Crystal & Symmetry & Case & Method & Remark & Result \\
\hline
amorphous SiO$_{2}$ with 4.1 OH groups/nm² & - & O atom (in a molecule with no bond to the surface; bonded to C; accepting 2 H bonds from O) of intact adsorbed hexafluoroacetylacetone (enol), at a coverage of 0.69/nm² & HSE06 ΔSCF on r2SCAN+rVV10 geometries & its lab check passed, but had no case like this; one small patch, and a learned potential made the glass; the surface is metastable, as it has a lower form & O 1s BE (vs. E$_{vac}$ of the adsorbate-free surface, one-point calibration to experiment) 538.44 eV; O 1s CLS relative to the substrate component 0.27 eV \\
CF$_{2}$ adsorption complex on hydroxylated m-HfO$_{2}$($\bar{1}$11) (2.3 terminal OH/nm², 2.3 bridging OH/nm², 2.3 H$_{2}$O/nm²) & - & coverage 0.76 per nm², reacted: split into CF (on O) and F (on Hf), 1 C-F bond opened & ωB97M-V//r2SCAN+rVV10 & not checked against measurements; other products may be lower & energy change on reactive adsorption of the gas-phase molecule (negative if exothermic) -2.12 eV \\
Y,Ta-codoped polar orthorhombic HfO$_{2}$ (Pca2₁) with 6.25% Y and 6.25% Ta on the cation sites & - & (001) epitaxial film, +2% biaxial strain, alloy modeled by one Hf$_{28}$Y$_{2}$Ta$_{2}$O$_{64}$ SQS & r2SCAN+rVV10 & - & O effective coordination number 3.3; average bond length of O 2.140 Å \\
Co(CO)3(NO) adsorbed on bare Co(0001) & - & coverage 1.19 per nm², intact & r2SCAN+rVV10 & this method missed its lab check & adsorption energy (negative if bound) -2.69 eV \\
the reaction AlH2Cl* → AlH2* + Cl* on Cu(111) & - & - & optB88-vdW//rev-vdW-DF2 & this method puts whole depositions too far uphill & ΔE$_{r}$ (each adsorbed species calculated separately) 0.46 eV \\
fluorinated monoclinic ZrO$_{2}$($\bar{1}$11) surface at a F coverage of 18.0 nm⁻² & - & reaction Zr(NMe2)* + F* + Ga(NMe2)3(g) → Zr(NMe2)2* + GaF(NMe2)2(g) at a top Zr atom (originally bonded to already come out onto the surface, 6.4 Å from its site, and has 6 F), 1.33 nm² supercell with the surface rebuilt & RPBE//r2SCAN+rVV10 & not checked against measurements; includes a rearrangement of the surface; the surface has many rebuilt forms, and lower ones may exist; the surface is metastable, as it has a lower form & ligand-uptake reaction energy 0.46 eV \\
gaseous Mo(OEt)⁻ & - & anion of: ethoxomolybdenum & ωB97M-V//ωB97X-D3(BJ) & - & 2S+1 (ground state) 5 \\
the gas-phase dissociative electron attachment e⁻ + POCl3 → PCl3 + O⁻ & - & - & ωB97M-V//ωB97X-D3(BJ) & not checked against measurements & thermodynamic energy threshold E$_{thr}$ at 0 K 3.70 eV \\
CdS & P6$_{3}$mc & Li_Cd at the (0001) I2 stacking fault, q = -1 & r2SCAN & - & QTAIM charge of Li in the site adjacent to the fault plane 0.89 e; d$_{min}$(Li–X) at the site nearest the fault plane, X = any neighboring atom 2.449 Å; Bader charge of Li far from the fault 0.89 e; shortest bond length of Li in the bulk-like region away from the fault 2.45 Å \\
4H-SiC(0001), with one H on each top Si atom & - & band of the antisymmetric deformation of CH3 bonded to Si (6 modes per cell) at the reacting site after the step Si-H* + SiMe3(NMe2) → Si-SiMe3* + HNMe2, 1.0 nm² cell & PBEsol & the product may have lower forms & ω$_{harm}$ (intensity-weighted mean) 1377 cm⁻¹ \\
gaseous AlFBr2 & - & name: dibromofluoroaluminium & PBE0-D3(BJ)//ωB97X-D3(BJ) & not checked against measurements & vertical electron affinity 0.35 eV; adiabatic electron affinity (EA_a) 1.47 eV; E(neutral) − E(anion) at the anion's equilibrium geometry 2.66 eV \\
Si$_{0.5}$Ge$_{0.5}$(100) (2×1) reconstruction with one Cl on each atom of the dimers & - & etch step (*Ge)(*Si)SiCl2 → the surface without it + SiCl2(g) (SiCl2 leaving; once the site has reacted with 1 HCl), surface unit cell of 1.22 nm² & HSE06-D3(BJ)//r2SCAN+rVV10 & not checked against measurements; includes the strain of a crowded layer; one random arrangement of the alloy; the product is barely a minimum & reaction energy excluding product desorption 2.26 eV \\
gaseous PtO2⁺ & - & doublet, cation of: platinum dioxide & ωB97M-V//ωB97X-D3(BJ) & spin-contaminated & electronic energy of the quartet relative to the doublet 0.53 eV \\
Al(CH$_{2}$CHCH$_{2}$)(CH$_{3}$)* → Al(CH$_{3}$)* + CH$_{2}$CHCH$_{2}$* on Al/Ni-terminated NiAl(110) & - & - & optB88-vdW//rev-vdW-DF2 & this method puts whole depositions too far uphill & ΔE$_{r}$ (each adsorbed species calculated separately) 0.09 eV \\
GaN & - & As atom occupying a N lattice site, charge +1, spin 1/2, about C1 symmetry, nucleus: N with 4 Ga at 1.91 to 1.97 Å, 3.23 Å from the atom with the most spin & PBEsol on HSE06 geometries & - & isotropic part of the nitrogen-14 hyperfine tensor 5.16 MHz; axial part b of the ¹⁴N hyperfine interaction (A∥ = a$_{iso}$ + 2b) 4.24 MHz; ¹⁴N nuclear quadrupole coupling constant -0.35 MHz; net unpaired spin inside the atomic Voronoi polyhedron 0.082 electrons \\
amorphous InGaZnO4 of low density (5.53 g/cm³) & - & 13 O atoms (those within 4 Å of the defect) at an O vacancy holding one H (charge -1; as H on metal; the missing O was bonded to 2 In and 1 Ga; nearest metals In at 1.4 Å, In at 2.1 Å, Ga at 2.7 Å, Ga at 3.2 Å and Zn at 3.2 Å) & r2SCAN & not checked against measurements; a learned potential made the glass; it may ionize in a larger cell; metals trap two of the electrons, and in HSE06 such forms are almost never as stable as charge +1; without the cell's charged background, about 0.2 eV higher per unit of positive charge & mean O 1s binding energy shift in the initial-state approximation, relative to the same atoms without the defect -0.13 eV \\
amorphous In-Ga-Zn oxide (In:Ga:Zn = 10:1:1) & - & O atom (bonded to 4 In; 3.84 Å from the defect) at an O vacancy (charge +2; the missing O was bonded to 2 In and 1 Zn; nearest metals In at 2.1 Å, Zn at 2.2 Å, In at 2.6 Å, In at 3.3 Å and In at 3.4 Å) & r2SCAN & not checked against measurements; a learned potential made the glass; without the cell's charged background, about 0.2 eV higher per unit of positive charge; with the core hole its sign may differ & initial-state O 1s core-level shift (CLS) from the mean O binding energy in the defect-free film 0.01 eV; initial-state ΔBE(O 1s) vs. the same atom without the defect -0.06 eV \\
amorphous In-Ga-Zn oxide (In:Ga:Zn = 2:1:2) & - & O atom (neighbours In at 2.08 Å (which has 5 O), In at 2.11 Å (5 O), In at 2.11 Å (6 O)), defect-free, quenched sample 2, 1 eV broadening, energy scale calibrated to ZnO's measured peak & r2SCAN with a full core hole & not checked against measurements; a learned potential made the glass & absolute height of the 1st of 2 peaks in the oxygen K-edge absorption spectrum 1.04 Mb; X-ray absorption cross-section σ at the 2nd of 2 O K-edge peaks 0.73 Mb \\
a free-standing (111) film of 5 cation layers cut from monoclinic (P21/c) ZrO2 & - & with 2 H2O taken up on each face per 49 Å² cell & r2SCAN+rVV10 & this method missed its lab check & γ$_{surf}$ (mean of both faces, relative to the crystal and free H2O at 0 K) 0.47 J m-2; mean H$_{2}$O uptake energy per molecule, relative to the adsorbate-free film (negative if downhill) -1.686 eV \\
zircon-type HfSiO$_{4}$ & - & Si-on-Hf antisite, charge 0, atom: Si with 5 O at 1.77 to 1.89 Å and 1 Si at 2.57 Å, part of the defect & r2SCAN ΔSCF & such values missed their lab check; the frozen core may make Si's shifts 10 to 20% too large & E$_{B}$(Si 2p) − E$_{B}$(Si 2p, perfect crystal) 2.48 eV; initial-state contribution to the Si 2p core-level shift relative to the perfect crystal 2.86 eV; final-state term of the Si 2p CLS (referenced to the defect-free bulk) -0.38 eV \\
alpha-Al2O3 & R-3c & Br on O's site, net spin 1 μB at charge +2 and 0 μB at charge +1, in a metastable form at charge +2 & DD-r2SCAN & one charge is never the lowest (negative U); the carrier changes its orbital on the way; one vibration describes it poorly; such barriers missed their lab check, and real ones can be far lower & Marcus activation energy for hole capture by the defect in charge state +1 0.05 eV \\
a-In–Ga–Zn–O with cation ratio In:Ga:Zn = 4:2:3 & - & O atom (neighbours Zn at 2.01 Å (which has 5 O), In at 2.11 Å (5 O), In at 2.12 Å (5 O), Ga at 2.15 Å (5 O); 2.77 Å from the defect) at an O vacancy (charge +2; the missing O was bonded to 2 In and 1 Ga; nearest metals In at 2.3 Å, In at 2.3 Å, Ga at 2.4 Å, Zn at 2.6 Å and Zn at 3.4 Å) & LAK ΔSCF on r2SCAN geometries & not checked against measurements; a learned potential made the glass; without the cell's charged background, about 0.2 eV higher per unit of positive charge & O 1s binding energy relative to the average for oxygen in the defect-free film 0.26 eV \\
zinc-blende InP & F-43m & interstitial W, in the growth that favours it most, with chemical potentials relative to the elements of -0.16 eV for W & r2SCAN+rVV10 with HSE06 band edges & a lower state may be missing; the defect may not keep this charge in a larger cell; an unsure finite-size correction; not checked against measurements & formation energy at the VBM for charge state +5 3.64 eV \\
adsorbed atomic Br on Si-terminated, (112)-oriented tetragonal MoSi$_{2}$ predosed with O to a coverage of 12.1 × 10¹⁴ atoms/cm² & - & 1.24 nm² surface supercell & rev-vdW-DF2 & the surface itself rearranges; the layer has a lower arrangement that the search missed; may include a further rebuilding of the surface & shortest interfacial Br–Si bond, adsorbate Br to surface Si 2.25 Å \\
polar orthorhombic (Pca21) HfO2 with Gd on 3.12% of the cation sites and Ta on 3.12% of the cation sites & - & stress-free, one quasi-random Hf30GdTaO64 cell, uniform polarization reversal through the tetragonal structure & HSE06 on r2SCAN+rVV10 geometries & 4f levels left out & calculated bandgap (at the transition state) 5.68 eV \\
Ca-substituted m-phase Hf$_{0.5}$Zr$_{0.5}$O$_{2}$ (P21/c) with a Ca cation fraction of 6.25% and a compensating O-vacancy fraction of 3.12% & - & in-plane lattice fixed to the polar phase's (111) plane at +2% biaxial strain, most stable orientation of this phase, one Hf$_{15}$Zr$_{15}$Ca$_{2}$O$_{62}$ special quasirandom structure & HSE06 on r2SCAN+rVV10 geometries & not checked against measurements & calculated bandgap (counting any defect levels) 5.25 eV \\
a-SiC:H with 42 at.% H (modeled as Si$_{40}$C$_{44}$H$_{60}$) & - & reaction Si-H + H2 → Si-H + H2 of one molecule with one Si-H bond, attack at Si bearing 1 H and 3 C, leaving H attached to 1 Si, at one 1.47 Å bond selected for a low-energy TS & PBE0-D3(BJ) on r2SCAN+rVV10 geometries & the glass is a bond-switching model & calculated supercell bandgap at the Γ point prior to insertion of the molecule 4.47 eV; calculated supercell band gap at Γ with the unreacted molecule nearby 4.47 eV; calculated transition-state band gap at Γ 4.44 eV; calculated E$_{g}$ (supercell, Γ, product state) 4.47 eV \\
reaction CH$_{3}$OH* + F* → CH$_{3}$O* + HF* on the Rh(111) surface & - & - & r2SCAN+rVV10//rev-vdW-DF2 & not checked against measurements; the slab's lower magnetic state isn't used & ΔE$_{r}$ (each adsorbed species calculated separately) 0.17 eV \\
reaction Al(Cp)* → Al* + (Cp)* on Al/Rh-terminated RhAl(110) & - & - & optB88-vdW//rev-vdW-DF2 & the same calculation in rev-vdW-DF2 missed its lab check; DFT didn't follow the whole path & intrinsic activation energy of the surface step, from the adsorbed reactant 1.04 eV; saddle-point energy with respect to the gaseous reactant -2.00 eV \\
*Mo(NH$_{2}$)F$_{3}$ → *MoF$_{3}$ + *NH$_{2}$ on β-Mo$_{2}$N(001) (Mo/N-terminated) & - & - & r2SCAN+rVV10//rev-vdW-DF2 & this method puts whole depositions too far uphill; may include the slab's own magnetism & ΔE$_{r}$ (each adsorbed species calculated separately) 0.95 eV \\
amorphous Si$_{3}$N$_{4}$ substrate covered with NH$_{2}$ at 4.3 per nm² and NH at 4.3 per nm² & - & etch step (*N)2SiF2 + HF(g) → (*N)SiF3 + *NH (HF breaking the Si-N back bond; once the site has reacted with 1 HF; the site also has a dative bond to *NH), at the Si that starts bonded to F at 1.64, F at 1.68, N at 1.86, N at 1.96 and N at 1.97 Å, whose 1.86 Å bond breaks, 1.16 nm² cell & r2SCAN+rVV10 & one patch of a glass that a learned potential made; one site of one small amorphous model; the surface is metastable, as it has a lower form & vacuum-aligned HOMO level of the starting slab -5.22 eV; position of the slab's lowest empty level prior to reaction, with the vacuum level set to zero -1.50 eV \\
isolated neutral H–I diatomic system & - & lowest electronic state identified & scalar-relativistic r2SCAN & - & highest occupied molecular orbital energy at a separation of 0.05 Å -8.49 eV; highest occupied molecular orbital energy at a separation of 0.07 Å -8.46 eV; highest occupied molecular orbital energy at a separation of 0.1 Å -8.41 eV; highest occupied molecular orbital energy at a separation of 0.125 Å -8.40 eV; highest occupied molecular orbital energy at a separation of 0.15 Å -8.39 eV; highest occupied molecular orbital energy at a separation of 0.2 Å -8.33 eV \\